Calculated properties

orthorhombic Nb5W in Cmmm, #65, neutral Nb vacancy (VNb) (next to 8 Nb), supercell of 24 atoms
functional: OFR2
near-Fermi-level density of states (DOS, window half-width ≈ 0.4 eV): 1.195 states/eV per atom

monoclinic B3PAsSb(010) in Cm, #8, 3.4 Å thick
functional: r²SCAN
ionisation energy: 5.52 eV

TaPt2S2Se4 in Cm, neutral S-on-Se antisite (site 3 of 4), 27-atom cell, from the pure elements
functional: PET-OMat-S (machine-learned potential)
remark: doubtful: it includes the strain energy of another functional's geometry
ΔEf: 0.11 eV

monoclinic Mg5Ag5Zn2 in C2/m, #12, neutral Mg vacancy (VMg) (site 2 of 3), supercell of 36 atoms
functional: SG4
near-Fermi-level density of states (DOS, window half-width ≈ 0.4 eV): 0.314 states/eV per atom

monoclinic ZrGeO4 in C2/c, #15, substitutional Na on the Zr site (NaZr), 1/4 substitution
functional: GGA-PBEsol
remark: doubtful: it relaxed to a cell whose proportions differ from the given one's by over 8%
total spin moment ms of the cell: 3 Bohr magnetons
largest local spin magnetic moment μ_spin: 0.455 Bohr magnetons

monoclinic Mo3ReS7Te in Pm, #6, neutral S vacancy (VS) (site 6 of 7), supercell of 24 atoms
functional: r²SCAN
near-Fermi-level density of states (DOS, window half-width ≈ 0.4 eV): 0.337 states/eV per atom
spin polarization around the Fermi energy: 9.02 %
total spin moment ms of the cell: 0.905 Bohr magnetons
largest local spin magnetic moment μ_spin: 0.303 Bohr magnetons

trigonal NiCuSn2(11-20) in P-3m1, #164, 8.0 Å thick
functional: HSE
near-Fermi-level density of states (DOS, window half-width ≈ 0.2 eV): 0.466 states/eV per atom

NbRhPtCu in I-4m2, Pd substituting for Pt, 1 in 8
functional: r²SCAN
near-Fermi-level density of states (DOS, window half-width ≈ 0.4 eV): 0.409 states/eV per atom

NiAs-type AlP in P63/mmc, (11-20) surface, 8.9 Å film
functional: DFT-LDA
WF: 5.49 eV

monoclinic MgAuBiTe3 in P21/m, #11, substitutional Na on the Mg site (NaMg), 1/4 substitution
functional: DFT-LDA
near-Fermi-level density of states (DOS, window half-width ≈ 0.4 eV): 0.125 states/eV per atom

SrPtIn in Pnma, (010) surface, 9.1 Å film
functional: HSE
theoretical band gap: 0.00 eV

hexagonal MgCdZnS3(10-10) in P63mc, #186, 3.4 Å thick
functional: EV93
ionisation energy: 4.70 eV